DFT results

At the r2SCAN meta-GGA level, K2MgGeS4 [I-42m] shows a Hill-averaged shear modulus GH of 17.45 GPa, an E_VRH of 43.69 GPa, an elastic constant C11 of 52.98 GPa, an elastic constant C12 of 12.71 GPa and an elastic constant C13 of 10.78 GPa.
According to PET-OMat-S (machine-learned potential), VMoCu14 [Imm2] has a Hill-averaged shear modulus GH of 47.21 GPa, an E_VRH of 127.3 GPa, a ν (Hill average) of 0.348, a longitudinal acoustic velocity (polycrystalline average) of 4.831 km s⁻¹, an aggregate shear-wave velocity VS of 2.331 km s⁻¹ and a ΘD (elastic) of 337.2 K.
At the EAM (force field) level, Au3Mg [I4/mmm] shows a Hill-averaged shear modulus GH of 20.65 GPa, an E_VRH of 58.89 GPa, an elastic constant C11 of 140.9 GPa, an elastic constant C12 of 131.8 GPa, an elastic constant C13 of 122.5 GPa and an elastic constant C33 of 150.7 GPa.
At the DFT (PBEsol) level, CdFe2O4 [Imma] shows a Hill-averaged shear modulus GH of 52.53 GPa, an E_VRH of 142.3 GPa, a maximum site-projected spin moment of 3.552 Bohr magnetons, a ν (Hill average) of 0.355, a longitudinal acoustic velocity (polycrystalline average) of 6.220 km s⁻¹ and an aggregate shear-wave velocity VS of 2.950 km s⁻¹.